unsupported 8-cation-layer ZrO₂ (201) slab cleaved from the antipolar Pbca phase, indexed on a 10.1 × 5.3 × 5.1 Å cell, with 6 H2O taken up on each face per 75 Å² cell by r2SCAN+rVV10 (remark: not checked against measurements) → average Bader charge of surface H₂O not bonded to any cation 0.00 e, average bond length d_avg between surface H₂O and its 1 coordinating cation 2.31 Å, average Bader charge of surface H₂O bonded to 1 cation 0.01 e